At the DFT (PBEsol) level, the (010) face of monoclinic Si$_{5}$C$_{3}$ (Cm) (8.0 Å film) (remark: doubtful: the cells may differ in a second way, such as a distortion that only some of them made, so their differences needn't come from the stated change) shows a density of states within about 0.2 eV of the Fermi level of 0.096 states/eV per atom.
According to DFT-LDA, the (100) face of tetragonal Cu$_{2}$BaAs$_{2}$ (I4/mmm) (10.5 Å film) has a density of states within about 0.2 eV of the Fermi level of 0.525 states/eV per atom.
According to DFT-LDA, a sheet of SnCuO2 (P4mm) (1 layer) (remark: doubtful) has a density of states within about 0.2 eV of the Fermi level of 0.227 states/eV per atom.
At the optB88-vdW level, orthorhombic PdTiSi$_{2}$ (Pmc2$_{1}$) shows a density of states within about 0.2 eV of the Fermi level of 0.417 states/eV per atom.
At the DFT (r2SCAN) level, the (010) surface of Ti2CN (Cmmm) (17.0 Å film) shows a density of states within about 0.2 eV of the Fermi level of 0.276 states/eV per atom.
According to DFT (r2SCAN), rocksalt HfN has a density of states within about 0.2 eV of the Fermi level of 0.298 states/eV per atom and a mean Fermi velocity of 11.13 10⁵ m/s.
According to DFT (PBEsol), the (100) face of orthorhombic ThGe$_{2}$ (Cmmm) (4.0 Å film) has a density of states within about 0.2 eV of the Fermi level of 1.043 states/eV per atom.
According to DFT (PBE), rhombohedral Ga$_{4}$PtRhLi$_{2}$ (R$\bar{3}$m) has a density of states within about 0.2 eV of the Fermi level of 0.330 states/eV per atom.
At the rev-vdW-DF2 level, trigonal Pb$_{3}$SiC$_{2}$ (P3m1) shows a density of states within about 0.2 eV of the Fermi level of 0.310 states/eV per atom.
According to DFT (PBEsol), the (001) face of tetragonal Al$_{3}$Ru$_{2}$ (I4/mmm) (14.3 Å film) (remark: doubtful) has a density of states within about 0.2 eV of the Fermi level of 0.205 states/eV per atom.
According to DFT (PBEsol), the (110) face of monoclinic Al$_{3}$Cu$_{2}$Ag (P2/m) (9.5 Å film) has a density of states within about 0.2 eV of the Fermi level of 0.259 states/eV per atom.
According to AM05, fluorite-type NiSi$_{2}$ has a density of states within about 0.2 eV of the Fermi level of 0.303 states/eV per atom and a mean Fermi velocity of 6.870 10⁵ m/s.
At the DFT-LDA level, the (100) surface of MnP-type PtGe (Pnma) (11.4 Å film) (remark: doubtful) shows a density of states within about 0.2 eV of the Fermi level of 0.308 states/eV per atom.
According to DFT (r2SCAN), a (11$\bar{2}$0)-cut slab of Sn$_{2}$PdAu (about 8 Å thick, with In for the outermost Sn) has a density of states within about 0.2 eV of the Fermi level of 0.469 states/eV per atom.
At the DFT (PBEsol) level, a (110)-cut slab of FeCo (about 10 Å thick) shows a density of states within about 0.2 eV of the Fermi level of 0.648 states/eV per atom, a spin polarisation near the Fermi level of -52.69 % and a largest spin moment on one atom of 2.824 μB.
At the revPBE level, a (110) film of Al2Cu (about 12 Å thick, with Sn for the outermost Al) shows a density of states within about 0.2 eV of the Fermi level of 0.317 states/eV per atom.
According to DFT (r2SCAN), the (110) face of tetragonal CuPtHf$_{2}$ (P4/mmm) (9.4 Å film) has a density of states within about 0.2 eV of the Fermi level of 0.866 states/eV per atom.
According to RPBE, the (001) surface of Ti2N (I41/amd) (10.9 Å film) has a density of states within about 0.2 eV of the Fermi level of 0.582 states/eV per atom.
According to DFT (PBE), tetragonal CuZrSiP (P4/nmm) has a density of states within about 0.2 eV of the Fermi level of 0.152 states/eV per atom.
According to DFT (PBE), the (11$\bar{2}$0) face of hexagonal WZrC$_{2}$ (P$\bar{6}$m2) (4.6 Å film) has a density of states within about 0.2 eV of the Fermi level of 0.812 states/eV per atom.
According to PW91, the (110) face of B2 RuSc (Pm$\bar{3}$m) (18.2 Å film) has a density of states within about 0.2 eV of the Fermi level of 0.972 states/eV per atom.
According to DFT (r2SCAN), MnP-type RuAs has a density of states within about 0.2 eV of the Fermi level of 0.673 states/eV per atom.
According to optB88-vdW, a two-dimensional structure of 4H-NbSe$_{2}$ (P$\bar{6}$m2) (3 layers) has a density of states within about 0.2 eV of the Fermi level of 0.881 states/eV per atom.
According to DFT (r2SCAN), the (111) face of Cu3Au-type Pt$_{3}$V (6.8 Å film) has a density of states within about 0.2 eV of the Fermi level of 1.135 states/eV per atom, a spin polarisation near the Fermi level of 30.67 % and a largest spin moment on one atom of 1.899 μB.